[HSE06 (partly with r²SCAN force constants) + T-matrix and Boltzmann transport] 3C-silicon carbide, H on the C site, charge state +1, H relaxed off-center, resembling an interstitial–vacancy pair, free-carrier scattering neglected (remark: the same calculation in r2SCAN missed its lab check on dopants that give free carriers; the defect's scattering is probably a little low; may not be converged in the phonon mesh; from a small supercell, whose images affect the defect strongly): lattice thermal conductivity (LTC) with 1 × 10^17 defects/cm^3 at T = 300 K = 538 W/m-K, lattice thermal conductivity (LTC) with 1 × 10^18 defects/cm^3 at T = 300 K = 513 W/m-K, lattice thermal conductivity (LTC) with 1 × 10^19 defects/cm^3 at T = 300 K = 389 W/m-K, lattice thermal conductivity (LTC) with 1 × 10^20 defects/cm^3 at T = 300 K = 185 W/m-K
[r²SCAN + T-matrix and Boltzmann transport] silicon, I on a lattice site, q = +1, n_def = 1 × 10²⁰ cm⁻³, no scattering by free carriers (remark: this method missed its lab check on dopants that give free carriers; rough, as its electronic state depends on the k-points): κ_lat at 300 K with the defects modeled as pure mass disorder = 73.5 W/m-K, lattice thermal conductivity at 300 K with defect scattering from force-constant changes only = 72.9 W/m-K
[PBEsol (partly with r²SCAN force constants) + T-matrix and Boltzmann transport] zinc oxide, Ge on the Zn site, direction-averaged, q = +2, n_def = 1e20 cm⁻³, carrier-phonon scattering not included (remark: the same calculation in r2SCAN missed its lab check on dopants that give free carriers): κ_lat at 300 K with the defects modeled as pure mass disorder = 46.2 W/m-K
[r²SCAN + T-matrix and Boltzmann transport] beta-gallium oxide (C2/m), In on the Ga site, octahedral Ga site, neutral charge state, directionally averaged (remark: this method missed its lab check): lattice thermal conductivity (LTC) with 1 × 10^17 defects/cm^3 at T = 300 K = 18.7 W/m-K, lattice thermal conductivity (LTC) with 1 × 10^18 defects/cm^3 at T = 300 K = 18.7 W/m-K, lattice thermal conductivity (LTC) with 1 × 10^19 defects/cm^3 at T = 300 K = 18.5 W/m-K, lattice thermal conductivity (LTC) with 1 × 10^20 defects/cm^3 at T = 300 K = 16.9 W/m-K, κL at 300 K with 1 × 10²¹ defects/cm³ = 11.6 W/m-K
[PBEsol (partly with r²SCAN force constants) + T-matrix and Boltzmann transport] α-Al2O3 (R-3c), Sn on Al's site, charge +1, no free-carrier scattering, 1e20 defects/cm³, averaged over directions (remark: the same calculation in r2SCAN missed its lab check on dopants that give free carriers; the defect's scattering is probably a little low): lattice thermal conductivity at 300 K with defect scattering from force-constant changes only = 33.9 W/m-K
[HSE06 (partly with r²SCAN force constants) + T-matrix and Boltzmann transport] cubic boron arsenide (F-43m), Cr interstitial, neutral, defect concentration 1 × 10²⁰ cm⁻³ (remark: the same calculation in r2SCAN missed its lab check; from a small supercell, whose images affect the defect strongly): lattice thermal conductivity κL at 300 K for a boundary mean free path of 20 nm = 15.5 W/m-K, lattice thermal conductivity κL at 300 K for a boundary mean free path of 100 nm = 33.8 W/m-K, lattice thermal conductivity κL at 300 K for a boundary mean free path of 1000 nm = 61.5 W/m-K
[HSE06 (partly with r²SCAN force constants) + T-matrix and Boltzmann transport] indium arsenide, C on the As site, q = -1, n_def = 1 × 10²⁰ cm⁻³, no scattering by free carriers (remark: the same calculation in r2SCAN missed its lab check on dopants that give free carriers; the defect's scattering is probably a little low): lattice thermal conductivity at 300 K with defect scattering from force-constant changes only = 21.6 W/m-K
[PBEsol (partly with r²SCAN force constants) + T-matrix and Boltzmann transport] gallium nitride, Au on the Ga site, defect conc. 1E20/cm3, q = +1, 3 unpaired e⁻, excl. free-carrier scattering (remark: the same calculation in r2SCAN missed its lab check on dopants that give free carriers; the defect's scattering is probably a little low; leaves out scattering by the defect's spin or reorientation; from a small supercell, whose images affect the defect strongly): in-plane (⊥ c) lattice thermal conductivity at 300 K = 85.3 W/m-K, κL ∥ c at 300 K = 84.2 W/m-K
[PBEsol (partly with r²SCAN force constants) + T-matrix and Boltzmann transport] germanium, Si on a lattice site, neutral, defect concentration 1 × 10²⁰ cm⁻³ (remark: the same calculation in r2SCAN missed its lab check; the host's gap nearly or wholly closes in this functional): lattice thermal conductivity κL at 300 K for a boundary mean free path of 20 nm = 6.78 W/m-K, lattice thermal conductivity κL at 300 K for a boundary mean free path of 100 nm = 14.2 W/m-K, lattice thermal conductivity κL at 300 K for a boundary mean free path of 1000 nm = 26.4 W/m-K
[HSE06 (partly with r²SCAN force constants) + T-matrix and Boltzmann transport] zinc-blende boron phosphide (F-43m), Cr on the B site, charge state 0, 3 unpaired spins, defect concentration 1e20 cm⁻³ (remark: the same calculation in r2SCAN missed its lab check; leaves out scattering by the defect's spin or reorientation; rough, as its electronic state depends on the k-points; rough, as an atom is too loosely held to be harmonic): lattice thermal conductivity κL at 300 K for a boundary mean free path of 20 nm = 24.8 W/m-K, lattice thermal conductivity κL at 300 K for a boundary mean free path of 100 nm = 49.9 W/m-K, lattice thermal conductivity κL at 300 K for a boundary mean free path of 1000 nm = 72.5 W/m-K
[PBEsol (partly with r²SCAN force constants) + T-matrix and Boltzmann transport] indium gallium zinc oxide (R3m), As on the Zn site, ordered cell, q = +3, no phonon-electron scattering, n_def = 1e20 cm⁻³, isotropic average (remark: the same calculation in r2SCAN missed its lab check on dopants that give free carriers; the defect's scattering is probably a little low; the real, disordered material conducts heat much less well): lattice thermal conductivity at 300 K with defect scattering from force-constant changes only = 16.6 W/m-K
[r²SCAN + T-matrix and Boltzmann transport] zinc-blende Ge0.5Si0.5 (F-43m), Ru on the Ge site, ordered host, defect in charge state 0 (remark: this method missed its lab check; the real, disordered material conducts heat much less well): lattice thermal conductivity (LTC) with 1 × 10^17 defects/cm^3 at T = 300 K = 128 W/m-K, lattice thermal conductivity (LTC) with 1 × 10^18 defects/cm^3 at T = 300 K = 127 W/m-K, lattice thermal conductivity (LTC) with 1 × 10^19 defects/cm^3 at T = 300 K = 119 W/m-K, lattice thermal conductivity (LTC) with 1 × 10^20 defects/cm^3 at T = 300 K = 84.6 W/m-K, κL at 300 K with 1 × 10²¹ defects/cm³ = 36.3 W/m-K
[HSE06 (partly with r²SCAN force constants) + T-matrix and Boltzmann transport] cubic diamond (carbon), Sn on a lattice site, electrically neutral (remark: the same calculation in r2SCAN missed its lab check; from a small supercell, whose images affect the defect strongly): lattice thermal conductivity (LTC) with 1 × 10^17 defects/cm^3 at T = 300 K = 2570 W/m-K, lattice thermal conductivity (LTC) with 1 × 10^18 defects/cm^3 at T = 300 K = 2360 W/m-K, lattice thermal conductivity (LTC) with 1 × 10^19 defects/cm^3 at T = 300 K = 1570 W/m-K, lattice thermal conductivity (LTC) with 1 × 10^20 defects/cm^3 at T = 300 K = 502 W/m-K
[r²SCAN + T-matrix and Boltzmann transport] gallium arsenide, Br on the As site, q = +2, n_def = 1 × 10²⁰ cm⁻³, no scattering by free carriers (remark: this method missed its lab check on dopants that give free carriers; the defect's scattering is probably a little low): lattice thermal conductivity κL at 300 K for a boundary mean free path of 20 nm = 5.57 W/m-K, lattice thermal conductivity κL at 300 K for a boundary mean free path of 100 nm = 10.4 W/m-K, lattice thermal conductivity κL at 300 K for a boundary mean free path of 1000 nm = 17.2 W/m-K
[PBEsol (partly with r²SCAN force constants) + T-matrix and Boltzmann transport] indium phosphide, H on the P site, charge-neutral defect, H relaxed from the lattice site to an interstitial-like position next to a vacancy (remark: the same calculation in r2SCAN missed its lab check): lattice thermal conductivity (LTC) with 1 × 10^17 defects/cm^3 at T = 300 K = 50.5 W/m-K, lattice thermal conductivity (LTC) with 1 × 10^18 defects/cm^3 at T = 300 K = 46.3 W/m-K, lattice thermal conductivity (LTC) with 1 × 10^19 defects/cm^3 at T = 300 K = 31.7 W/m-K, lattice thermal conductivity (LTC) with 1 × 10^20 defects/cm^3 at T = 300 K = 15.1 W/m-K, κL at 300 K with 1 × 10²¹ defects/cm³ = 6.21 W/m-K
[r²SCAN + T-matrix and Boltzmann transport] aluminum nitride, As on the N site, uncharged defects at 1E20/cm3, mean over crystal directions (remark: this method missed its lab check): κ_lat at 300 K with the defects modeled as pure mass disorder = 166 W/m-K, lattice thermal conductivity at 300 K with defect scattering from force-constant changes only = 198 W/m-K